bare (-111) surface of monoclinic HfO2, surface Hf atom (bonded to 6 O, and to Cl of the adsorbate; 1.4 Å below the adsorbate-free surface's top heavy atom) beside intact adsorbed Cl2, adsorbed at an areal density of 0.76/nm² by HSE06 ΔSCF on r²SCAN+rVV10 geometries (remark: its lab check passed, but had no case like this; its calibration, in a metal, may not carry over; at best metastable, as a reacted form is lower; less sure for a transition metal in a compound) → Hf 4f7/2 binding energy (referenced to the vacuum level of the adsorbate-free surface, calibrated to one measured line) 21.61 eV